Relaxed structures from a DFT study of the aqueous equilibrium [Hf(HPO4)(H2O)6]²⁺ + H3PO4 ⇌ [Hf(H2PO4)2(H2O)6]²⁺; ligand, in any protonation state: phosphate

They can include metastable forms and fragments. Learned potentials proposed many of the starting structures.

A dissolved species (16 H, 1 Hf, 14 O and 2 P atoms, charge +2, singlet), relaxed in B3LYP-D4 in a continuum of water:
33
pbc="F F F"
Hf -0.238 -0.507 -0.515
O 2.811 -1.874 2.604
P 2.251 -0.606 1.838
O 0.978 -1.017 1.071
O 1.834 0.374 2.99
O 3.314 -0.087 0.927
O -0.196 1.504 -0.039
P -0.153 2.675 0.938
O 0.494 3.908 0.176
O -1.653 3.067 1.293
O 0.582 2.482 2.213
O 1.843 -0.061 -1.253
O -1.689 -0.255 1.253
O 0.28 -2.016 -2.107
O -0.937 -2.576 0.224
O -2.324 -0.771 -1.332
O -0.379 0.651 -2.506
H -0.245 -3.118 0.638
H -3.011 -1.238 -0.828
H -0.846 1.502 -2.462
H -2.148 -1.062 1.539
H 2.543 0.011 -0.538
H 0.852 -1.76 -2.85
H -2.254 3.163 0.533
H 1.333 1.205 2.682
H -2.468 -0.975 -2.271
H -0.393 -2.627 -2.453
H 1.932 0.704 -1.844
H 0.155 4.075 -0.722
H -0.68 0.206 -3.315
H 2.21 -2.271 3.259
H -2.354 0.454 1.223
H -1.441 -3.163 -0.364

A dissolved species (14 H, 1 Hf, 13 O and 2 P atoms, charge +2, singlet), relaxed in B3LYP-D4 in a continuum of water:
30
pbc="F F F"
Hf 0.605 0.079 0.162
O -0.806 -1.349 -0.401
P -2.305 -1.623 -0.568
O -2.959 -0.897 -1.697
O -2.531 -3.167 -0.824
O -2.988 -1.308 0.825
O 0.288 0.934 -1.839
P -0.912 1.814 -1.469
O -0.986 1.56 0.047
O -0.735 3.324 -1.85
O -2.216 1.471 -2.223
O 1.67 -1.455 -1.12
O 2.548 1.072 -0.4
O -0.709 -0.355 2.063
O 1.91 -1.1 1.52
O 1.086 1.615 1.784
H -2.222 -3.76 -0.116
H -2.363 -0.881 1.458
H 0.059 3.763 -1.494
H -2.561 0.51 -2.047
H 1.072 -2.022 -1.636
H 2.417 -1.226 -1.697
H 2.862 1.07 -1.32
H 3.328 0.985 0.174
H -0.704 0.376 2.706
H -0.46 -1.152 2.565
H 2.036 -0.892 2.461
H 2.716 -1.536 1.197
H 0.89 2.539 1.555
H 1.972 1.609 2.184

A dissolved species with 12 outer waters (40 H, 1 Hf, 26 O and 2 P atoms, charge +2, singlet), relaxed in B3LYP-D4 in a continuum of water:
69
pbc="F F F"
Hf -0.228 -0.819 0.157
O 2.993 -1.738 3.221
P 2.401 -0.521 2.414
O 1.097 -0.981 1.76
O 2.091 0.507 3.558
O 3.363 0.024 1.387
O -0.754 0.955 1.108
P -0.651 2.204 1.967
O -1.137 3.414 1.067
O -1.712 2.114 3.125
O 0.7 2.469 2.571
O 1.48 0.507 -0.467
O -1.854 -1.298 1.63
O 0.912 -1.832 -1.547
O 0.01 -3.047 0.695
O -1.823 -1.978 -0.958
O -0.904 0.46 -1.552
H 0.908 -3.347 0.993
H -2.742 -1.765 -0.732
H -0.65 1.42 -1.511
H -2.258 -2.178 1.645
H 2.294 0.421 0.088
H 1.243 -1.251 -2.286
H -2.517 1.549 2.881
H 1.546 1.301 3.231
H -1.766 -2.037 -1.958
H 0.566 -2.65 -1.939
H 1.762 0.52 -1.413
H -0.788 3.365 0.118
H -1.863 0.437 -1.806
H 2.912 -2.591 2.699
H -2.56 -0.621 1.856
H -0.317 -3.699 0.056
O -3.615 0.58 2.226
H -3.848 1.12 1.424
H -4.451 0.388 2.719
O -5.855 0 3.666
H -6.303 0.789 4.01
H -6.541 -0.469 3.165
O 4.637 -0.902 -2.782
H 4.964 -1.551 -3.424
H 4.41 -1.424 -1.977
O -3.526 0.579 -2.157
H -3.747 0.95 -3.027
H -4.03 -0.249 -2.099
O 2.107 -0.009 -3.034
H 1.866 0.433 -3.861
H 3.059 -0.288 -3.104
O 3.615 -2.132 -0.489
H 2.707 -2.061 -0.845
H 3.684 -1.365 0.122
O -0.255 3.091 -1.375
H 0.734 3.245 -1.411
H -0.646 3.676 -2.042
O 2.388 3.47 -1.37
H 2.797 2.801 -1.939
H 2.681 3.237 -0.448
O 3.084 2.892 1.205
H 2.211 2.854 1.657
H 3.389 1.963 1.254
O -1.54 -2.185 -3.573
H -1.115 -1.381 -3.913
H -2.364 -2.263 -4.08
O -3.896 2.216 0.092
H -3.071 2.714 0.227
H -3.755 1.692 -0.726
O 2.555 -3.724 1.498
H 2.836 -4.646 1.608
H 3.079 -3.354 0.745

A dissolved species with 12 outer waters (40 H, 1 Hf, 26 O and 2 P atoms, charge +2, singlet), relaxed in B3LYP-D4 in a continuum of water:
69
pbc="F F F"
Hf -0.342 -0.111 0.235
O 2.144 -0.327 4.028
P 1.834 0.663 2.842
O 0.658 0.08 2.056
O 1.36 1.958 3.606
O 3.025 0.927 1.963
O -0.717 1.931 0.312
P -0.689 3.323 0.936
O -0.828 4.352 -0.253
O -1.979 3.526 1.822
O 0.502 3.638 1.794
O 1.714 0.565 -0.328
O -2.073 0.138 1.715
O 0.665 -1.789 -0.919
O -0.61 -2.067 1.397
O -2.182 -0.907 -0.732
O -0.366 0.571 -1.974
H 0.109 -2.309 2.036
H -2.642 -1.699 -0.338
H -0.394 1.533 -2.213
H -2.507 -0.679 2.057
H 2.334 0.695 0.436
H 1.178 -1.515 -1.721
H -2.792 3.048 1.489
H 1.017 2.662 2.964
H -2.139 -1.094 -1.702
H 0.073 -2.544 -1.188
H 1.854 1.346 -0.925
H -0.557 3.977 -1.152
H -0.843 0.048 -2.65
H 1.954 -1.282 3.766
H -2.796 0.746 1.438
H -0.872 -2.88 0.94
O 1.505 -2.678 3.017
H 2.102 -2.788 2.225
H 1.535 -3.514 3.508
O -3.235 -3.181 0.179
H -4.119 -3.404 -0.149
H -3.351 -2.944 1.13
O -3.386 -2.103 2.704
H -2.9 -2.54 3.422
H -4.268 -1.923 3.069
O 4.191 1.017 -2.954
H 4.519 1.213 -3.844
H 3.502 0.326 -3.078
O 2.452 2.741 -1.723
H 2.809 3.111 -0.876
H 3.184 2.273 -2.192
O -0.047 3.205 -2.47
H -0.178 3.626 -3.333
H 0.936 3.127 -2.327
O -1.078 -3.692 -1.669
H -1.821 -3.705 -1.029
H -0.798 -4.614 -1.775
O -1.671 -1.492 -3.315
H -1.444 -2.404 -3.03
H -2.399 -1.575 -3.95
O 2 -0.754 -3.08
H 1.858 -1.207 -3.926
H 1.318 -0.057 -3.046
O 3.1 3.523 0.814
H 2.179 3.709 1.106
H 3.263 2.644 1.218
O -3.981 1.99 0.979
H -4.205 2.053 0.037
H -4.827 2.029 1.454
O 2.847 -2.651 0.707
H 3.204 -3.477 0.348
H 2.105 -2.408 0.112

A dissolved species with 12 outer waters (38 H, 1 Hf, 25 O and 2 P atoms, charge +2, singlet), relaxed in B3LYP-D4 in a continuum of water:
66
pbc="F F F"
Hf -0.036 0.267 -1.125
O -1.643 -0.956 -1.741
P -3.171 -1.002 -1.818
O -3.791 -0.187 -2.912
O -3.62 -2.496 -2.006
O -3.715 -0.535 -0.399
O -0.336 1.24 -3.088
P -1.433 2.228 -2.673
O -1.59 1.875 -1.184
O -1.015 3.705 -2.934
O -2.767 2.085 -3.456
O 0.803 -1.274 -2.481
O 2.018 1.082 -1.725
O -1.315 -0.133 0.733
O 1.204 -1.03 0.191
O 0.665 1.807 0.345
H -3.11 -3.157 -1.436
H -2.961 -0.277 0.195
H -0.03 3.866 -2.697
H -3.237 1.183 -3.271
H 0.526 -2.235 -2.397
H 1.684 -1.212 -2.911
H 2.501 0.64 -2.468
H 2.67 1.199 -0.984
H -1.237 0.504 1.497
H -1.221 -1.068 1.075
H 1.271 -0.821 1.175
H 2.081 -1.297 -0.125
H 0.126 1.956 1.169
H 1.623 1.82 0.595
O -0.115 -2.569 3.981
H -0.769 -2.318 4.654
H 0.383 -3.304 4.373
O 0.055 -3.798 -2.292
H 0.764 -4.371 -1.962
H -0.71 -3.962 -1.692
O 4.038 -0.174 2.385
H 3.116 -0.411 2.635
H 4.427 -0.993 2.041
O 3.338 1.632 0.519
H 3.919 2.405 0.567
H 3.683 0.968 1.177
O 3.143 -0.476 -3.621
H 4.03 -0.834 -3.452
H 3.127 -0.247 -4.564
O -1.038 1.899 2.359
H -1.783 2.471 2.054
H -0.918 1.99 3.336
O -2.138 -4.124 -0.601
H -1.812 -3.711 0.237
H -2.474 -5.004 -0.37
O 1.498 3.868 -2.351
H 1.722 2.935 -2.139
H 1.679 4.362 -1.536
O -2.958 3.118 0.874
H -2.927 4.078 0.747
H -2.515 2.739 0.079
O -0.935 -2.694 1.356
H -0.735 -2.788 2.317
H -0.061 -2.68 0.927
O 1.329 -0.539 2.775
H 0.881 0.296 2.985
H 0.841 -1.238 3.271
O -0.612 2.086 5.04
H 0.294 2.369 5.239
H -0.711 1.24 5.506

A dissolved species with 12 outer waters (38 H, 1 Hf, 25 O and 2 P atoms, charge +2, singlet), relaxed in B3LYP-D4 in a continuum of water:
66
pbc="F F F"
Hf -0.676 0.427 -0.806
O -2.266 -0.718 -1.61
P -3.79 -0.742 -1.747
O -4.368 0.171 -2.785
O -4.248 -2.206 -2.086
O -4.389 -0.397 -0.313
O -0.864 1.484 -2.761
P -1.946 2.481 -2.332
O -2.169 2.063 -0.869
O -1.49 3.962 -2.5
O -3.252 2.423 -3.174
O 0.263 -1.056 -2.132
O 1.337 1.319 -1.202
O -2.008 -0.17 0.957
O 0.532 -0.9 0.55
O -0.171 1.905 0.826
H -3.744 -2.932 -1.595
H -3.67 -0.192 0.337
H -0.541 4.116 -2.143
H -3.755 1.529 -3.056
H -0.22 -1.904 -2.363
H 1.231 -1.279 -2.1
H 1.841 1.133 -2.051
H 2.007 1.349 -0.465
H -1.83 0.243 1.855
H -2.001 -1.153 1.128
H 0.452 -0.775 1.509
H 1.468 -1.133 0.383
H -0.938 2.384 1.175
H 0.402 1.662 1.601
O 3.34 -1.286 0.599
H 3.513 -0.316 0.678
H 4.176 -1.739 0.792
O -1.48 0.798 3.375
H -0.507 0.929 3.385
H -1.658 0.139 4.063
O 0.924 4.128 -1.599
H 0.971 4.576 -0.74
H 1.109 3.181 -1.406
O -1.992 -2.813 1.458
H -2.559 -3.042 2.212
H -1.098 -3.088 1.722
O 1.989 3.036 4.906
H 2.802 2.814 5.388
H 1.31 3.107 5.595
O 2.272 -1.251 3.297
H 2.622 -1.416 2.396
H 1.602 -1.938 3.436
O 2.751 0.766 -3.36
H 3.003 -0.135 -3.053
H 3.578 1.271 -3.393
O -0.89 -3.34 -2.798
H -0.222 -4.038 -2.88
H -1.52 -3.66 -2.11
O -2.772 -3.986 -0.881
H -2.501 -3.64 0.006
H -3.114 -4.882 -0.738
O 1.315 1.267 2.949
H 1.576 1.879 3.682
H 1.648 0.361 3.174
O 2.881 -1.654 -2.099
H 3.14 -1.587 -1.148
H 3.133 -2.542 -2.392
O 3.116 1.397 0.806
H 2.583 1.49 1.629
H 3.765 2.116 0.813
